First-principles data

According to r²SCAN, alpha-antimony tetroxide (600 K) has a lattice thermal conductivity along the a axis of 3.6 W m-1 K-1, a lattice contribution to the b-axis thermal conductivity of 2.8 W m-1 K-1 and a lattice thermal conductivity along [001] of 2.5 W m-1 K-1.
According to r²SCAN, SrRuO<sub>4</sub> [No. 141] (300 K) has a phonon thermal conductivity of 2.9 W m-1 K-1, a lattice contribution to thermal conductivity in the isotopically pure limit of 2.9 W m-1 K-1, a lattice thermal conductivity including grain-boundary scattering (100 nm grains) of 2.4 W m-1 K-1, a lattice component of thermal diffusivity of 1.5 mm²/s, a C<sub>V</sub>/V of 1.99 MJ/(m³ K) and an anharmonic phonon linewidth as a percentage of phonon frequency (weighted by heat capacity) of 5.2.
At the r²SCAN level, Ba<sub>2</sub>Zn<sub>2</sub>SbAsF<sub>2</sub> [No. 99] (300 K) (remark: These force constants put the top of the spectrum at 286 cm⁻¹, where frozen waves give 309, so the fit is doubtful) shows a lattice thermal conductivity along the a axis of 3.4 W m-1 K-1, a lattice contribution to the b-axis thermal conductivity of 3.4 W m-1 K-1 and a lattice thermal conductivity along [001] of 2.2 W m-1 K-1.
At the r²SCAN level, Li<sub>2</sub>Cu<sub>3</sub>(SeO<sub>3</sub>)<sub>2</sub>(SeO<sub>4</sub>)<sub>2</sub> [No. 15] (600 K) shows a phonon thermal conductivity of 1.2 W m-1 K-1, a lattice contribution to thermal conductivity in the isotopically pure limit of 1.2 W m-1 K-1, a lattice thermal conductivity including grain-boundary scattering (100 nm grains) of 1.1 W m-1 K-1, a lattice component of thermal diffusivity of 0.40 mm²/s, a C<sub>V</sub>/V of 2.96 MJ/(m³ K) and an anharmonic phonon linewidth as a percentage of phonon frequency (weighted by heat capacity) of 6.0.
At the r²SCAN level, BaCr<sub>4</sub>S<sub>7</sub> [No. 14] (300 K) shows a lattice thermal conductivity along the a axis of 1.2 W m-1 K-1, a lattice contribution to the b-axis thermal conductivity of 1.2 W m-1 K-1 and a lattice thermal conductivity along [001] of 2.0 W m-1 K-1.
According to r²SCAN+rVV10, In2TeSe2 [I41md] (at 600 K) has a lattice thermal conductivity along the a axis of 0.58 W m-1 K-1, a lattice contribution to the b-axis thermal conductivity of 0.58 W m-1 K-1 and a lattice thermal conductivity along [001] of 0.56 W m-1 K-1.
According to r²SCAN+rVV10, ZnIn<sub>2</sub>SnAs<sub>4</sub> [No. 121] (600 K) has a lattice thermal conductivity along the a axis of 7.2 W m-1 K-1, a lattice contribution to the b-axis thermal conductivity of 7.2 W m-1 K-1 and a lattice thermal conductivity along [001] of 7.4 W m-1 K-1.
At the r²SCAN+rVV10 level, vacancy-ordered double perovskite cesium hexachloroplatinate (300 K) shows a phonon thermal conductivity of 0.98 W m-1 K-1, a lattice contribution to thermal conductivity in the isotopically pure limit of 0.99 W m-1 K-1, a lattice thermal conductivity including grain-boundary scattering (100 nm grains) of 0.80 W m-1 K-1, a lattice component of thermal diffusivity of 0.73 mm²/s, a C<sub>V</sub>/V of 1.35 MJ/(m³ K) and an anharmonic phonon linewidth as a percentage of phonon frequency (weighted by heat capacity) of 3.1.